- one NH3 molecule on free-standing monolayer h-BN with a four-atom hole (one N and its three neighbours) whose 6 rim atoms are replaced by O: RPBE-D3(0) on r2SCAN+rVV10 geometries (remark: r2SCAN+rVV10 missed its lab check on the few such cases measured; partly strain, at r2SCAN+rVV10's lattice constant) ΔE (free gas → permeation TS) 1.17 eV, activation energy for permeation from the physisorbed state 1.45 eV